{"compound": "freestanding (101)-oriented Hf₀.₅Zr₀.₅O₂ thin film 8 cation layers thick, cut from the ferroelectric orthorhombic Pca2_1 phase", "system": "spontaneous polarization along c, Hf/Zr/Hf/Zr plane sequence, 1 OH⁻/37 Å² added to the + face, 1 H⁺/37 Å² to the − face", "method": "HSE06 on r2SCAN+rVV10 geometries", "remark": "not checked against measurements; the bare film is only metastable", "E_ads per charge pair put on the faces of the bare film by taking up H₂O (negative if favourable) [eV]": -2.764}